Computed values

monoclinic Mn2F3I (No. 8)
functional: r2SCAN+D3(BJ)
remark: not the ground state
volume: 21.5 Å³/atom

cubic MnFeNiGa (No. 216)
functional: HSE06
density of states within about 0.2 eV of the Fermi level: 0.859 states/eV per atom
spin polarisation near the Fermi level: -70.45 %
largest spin moment on one atom: 4.018 μB

orthorhombic Zr2Hf3TiO2 (No. 44)
functional: r2SCAN
density of states within about 0.4 eV of the Fermi level: 0.472 states/eV per atom
highest zone-centre vibration of the computed cell: 533.1 cm⁻¹
energy of mixing from ZrTi2O and ZrHf2O in the Cmmm structure: 10.31 meV/atom

rhombohedral Sr2MgN6C6O6 (No. 148)
functional: r2SCAN+D3(BJ)-ATM
static permittivity: 8.1

tetragonal Cs2KMoBrF5 (No. 107), +3% equibiaxial strain in (001)
functional: CHGNet 0.3.0+D3(BJ) (machine-learned potential)
remark: without LO-TO splitting
top optical phonon: 471 cm-1

W5Mo3 (P-4m2)
functional: PET-MAD-S 1.6 (machine-learned potential)
volume: 16.1 Å³/atom

MoPd3 (P63/mmc)
functional: HSE06
bulk modulus: 229 GPa

rhombohedral Li2ReBr6 (No. 148)
functional: optB86b-vdW
remark: not the ground state
largest spin moment on one atom: 2.331 μB

trigonal Ba2Au (No. 164)
functional: HSE06
elastic Debye temperature: 93.66 K

hexagonal BaCdSn (No. 194)
functional: PBEsol
density of states within about 0.2 eV of the Fermi level: 0.173 states/eV per atom
shear modulus (Hill average): 23.37 GPa
Young's modulus (Hill average): 57.05 GPa
elastic constant C11: 89.76 GPa
elastic constant C12: 24.09 GPa
elastic constant C13: 24.21 GPa

Hf2TiSiO8 (I-4m2)
functional: PET-OMAD-S (machine-learned potential)
shear modulus (Hill average): 78.37 GPa
Young's modulus (Hill average): 209.7 GPa
highest zone-centre vibration of the computed cell: 950.2 cm⁻¹
energy of mixing from HfSiO4 and HfTiO4 in the I41/amd structure: 7.830 meV/atom
Poisson's ratio (Hill average): 0.338
longitudinal speed of sound in a polycrystal: 6.842 km/s

tetragonal ScCuAl2 (No. 123)
functional: HISS
elastic constant C13: 61.84 GPa
elastic constant C33: 150.6 GPa
elastic constant C44: 88.48 GPa
Poisson's ratio (Hill average): 0.209
longitudinal speed of sound in a polycrystal: 6.667 km/s
transverse speed of sound in a polycrystal: 4.042 km/s

triclinic InAu2AsS4 (No. 1), at 2 GPa
functional: HSE06
calculated band gap: 1.23 eV

tetragonal PtNi2Pb (No. 119), fixed PtNi2Ga cell
functional: LDA (VWN)
net moment: 0.00 μB/atom

monoclinic Cu2CoCrO4 (No. 12), +2.4% equibiaxial strain in (001)
functional: PBEsol
net moment: 0.00 μB/atom

tetragonal Al2Sc2Zr (No. 139)
functional: HSE06
volume: 20.7 Å³/atom

tetragonal Zr2SiAsTe2 (No. 115), +1.5% equibiaxial strain in (001)
functional: HSE06+D3(BJ)
remark: doubtful: it relaxed to a cell whose proportions differ from the given one's by over 8%
lowest optical phonon at the zone centre (negative if imaginary): 87.41 cm⁻¹

trigonal GaGeP (No. 156)
functional: PBEsol0
calculated band gap: 2.13 eV

monoclinic TiNbSe4 (No. 10), +2% equibiaxial strain in (001)
functional: GFN1-xTB (tight binding)
remark: doubtful: it relaxed to a cell whose proportions differ from the given one's by over 8%; without LO-TO splitting
top optical phonon: 275 cm-1

cubic ZrAu2Al (No. 225)
functional: r2SCAN
energy of formation: -0.58 eV/atom

Ta2Ni3Ir (R-3m), on the lattice of Ta2CoNi3
functional: r2SCAN
density of states within about 0.2 eV of the Fermi level: 0.992 states/eV per atom

InSb-IV (Cmcm), +2.4% uniaxial strain along [001]
functional: WC
density of states within about 0.4 eV of the Fermi level: 0.380 states/eV per atom

monoclinic C6N4 (No. 14), at 2 GPa
functional: rVV10
lowest optical phonon at the zone centre (negative if imaginary): 54.90 cm⁻¹

Al3PAsSb (C222), -3% uniaxial strain along [010]
functional: r2SCAN
remark: without LO-TO splitting
top optical phonon: 404 cm-1